First-principles data

When copper at a Σ19 [1-10](116) symmetrical tilt grain boundary in body-centered cubic molybdenum (solute coverage 1.63 atoms/nm²) is calculated with RPBE (remark: the same calculation in r2SCAN missed its lab check), the minimum segregation energy over all sites, relative to the most stable bulk Mo site (negative if bound) is -1.16 eV.